First-principles data

compound; space group; method; result
Cu1 Ni1 Pt1 Sn1; Pmmm; DFT (r2SCAN); Fermi-level density of states 0.37 per eV per atom
Gd2 O5 Ti1; P21/c; DFT (r2SCAN); "per-atom electron population of the occupied O(2p) states 4.9; occupied O 2p band centre relative to the VBM -1.72 eV"
YSn; Cmcm; DFT (r2SCAN); "elastic constant C44 52.9 GPa; elastic constant C55 57.7 GPa; elastic constant C66 37.9 GPa"
Cl4 O1 U1; I4/m; r2SCAN+rVV10; "average volume of uranium atoms by Bader partitioning 15.6 Å3; average volume of oxygen atoms by Bader partitioning 15.4 Å3; average volume of chlorine atoms by Bader partitioning 31.7 Å3"